Calculated properties

HSE06 on r²SCAN geometries run on amorphous In-Ga-Zn-O (In:Ga:Zn = 5:1:3), Zn atom (bonded to 5 O at 1.98 to 2.30 Å), quenched structure 1, no defects (remark: such values missed their lab check; a learned potential made the glass) finished: quadrupole coupling C_Q of ⁶⁷Zn = 18.4 MHz
transition-state theory on ωB97M-V//r²SCAN+rVV10 run on amorphous Si3N4 with 4.3 NH2 and 4.3 NH per nm², carrying the product of N-H* + Ru(C6H6)(chd) → N-Ru(C6H6)(chd·H)*, H2 adsorbed, in-plane cell area 1.16 nm² (remark: not checked against measurements; one patch of a glass that a learned potential made; the precursor's own reaction is doubtful; the slab has a lower form) finished: Arrhenius activation energy of molecular desorption (250 °C) = 0.04 eV, log10 of the rate constant of molecular desorption in s⁻¹ (150 °C) = 12.5, log10 of the rate constant of molecular desorption in s⁻¹ (250 °C) = 12.6, log10 of the rate constant of molecular desorption in s⁻¹ (350 °C) = 12.7, log10 of the rate constant of molecular desorption in s⁻¹ (450 °C) = 12.7
RPBE at r²SCAN's lattice run on wurtzite ZnO (space group P63mc), Al on Zn's site next to N on O's site, charge 0, Cs symmetry, local vibrational mode: the 3rd highest of 9 (remark: its lab check passed, but had no case like this) finished: harmonic wavenumber = 654 cm-1
transition-state theory on optB88-vdW//r²SCAN+rVV10 run on amorphous HfO2 with 6.7 OH per 100 Å² of surface, reaction O-H* + Hf(NMe2)4 → O-Hf(NMe2)3* + HNMe2 (Hf(NMe2)4 = tetrakis(dimethylamido)hafnium) at a full inhibitor layer of (diethylamino)trimethylsilane (bound by SiMe3(NEt2) + H* → SiC3H9* + C4H11N; 2.5 per nm²), at a gas pressure of 10 Pa, in a 1.19 nm² simulation cell (remark: not checked against measurements; a surface atom is drawn up, over an unknown barrier; one patch of a glass that a learned potential made; the top may be a constrained point on the way into the layer; with estimated vibrations) finished: log10 of the net rate per site in s⁻¹, ignoring competing reactions (150 °C) = -10.3, log10 of the net rate per site in s⁻¹, ignoring competing reactions (250 °C) = -9.4, log10 of the net rate per site in s⁻¹, ignoring competing reactions (350 °C) = -8.7
r²SCAN run on low-density a-InGaZnO4 (ρ = 4.75 g/cm³), H atom (neighbours Ga at 1.56 Å (which has 3 O); nearest O at 2.70 and 2.84 Å) at an O vacancy holding one H (charge 0; as H on metal; the missing O was bonded to 2 In and 1 Ga; nearest metals Ga at 1.7 Å, In at 2.7 Å, Zn at 3.3 Å, Ga at 3.3 Å and In at 3.4 Å) (remark: not checked against measurements; a learned potential made the glass) finished: isotropic ¹H hyperfine coupling = 3.7 MHz, principal ¹H hyperfine value (smallest in size) = 2.7 MHz, principal ¹H hyperfine value (middle in size) = 3.1 MHz, principal ¹H hyperfine value (largest in size) = 5.2 MHz
LDA on r²SCAN+rVV10 geometries run on t-Hf0.5Zr0.5O2 (112) slab in vacuum (P42/nmc, 3 cation layers), indices based on a 3.6 × 3.6 × 5.2 Å unit cell, Hf and Zr ordered on alternate planes, no adsorbates, symmetry fixed (remark: not checked against measurements) finished: energy of the crystal that it was cut from relative to the bulk monoclinic (P21/c) phase = 84.7 meV per cation
PBE0-D3(BJ) on r²SCAN+rVV10 geometries run on B/P co-doped amorphous silica (3 B and 2 P per 14 Si, Si28B6P4O75 supercell), reaction B-O + NH3 → B-NH2 + H-O of one molecule with one B-O bond, single site picked for low TS energy, d(B–O) = 1.38 Å, attacked B coordination 3 O, leaving O coordination 1 B + 1 P, ∠B–O–P = 140° (remark: barely checked against measurements; the glass is a bond-switching model; other bonds change too; probably about 0.2 eV too low, to judge by coupled cluster on molecules) finished: transition-state energy (relative to the free gas and the empty glass) = 0.12 eV, activation barrier (from the molecule's lowest state beside the bond) = 1.01 eV
HSE06 on r²SCAN+rVV10 geometries run on isolated slab of 6 cation layers cleaved from bulk Fm-3m fluorite CeO2 parallel to (100), NH3 adsorbed on both faces, 1 per 29 Å² on each (remark: this method missed its lab check; sensitive to the arrangement of H; the k-mesh can miss a band edge) finished: ionisation energy (from the bulk band edge, mean of both faces) = 7.13 eV